DFT-r2SCAN gives Cd2SiO4 (C2/m) (remark: without LO-TO splitting) a maximum zone-center phonon frequency (no LO-TO splitting) of 790 cm⁻¹.
DFT-PBEsol gives Ba1 Sb2 Sr2 (#164) (remark: without LO-TO splitting) a maximum zone-center phonon frequency (no LO-TO splitting) of 133 cm⁻¹.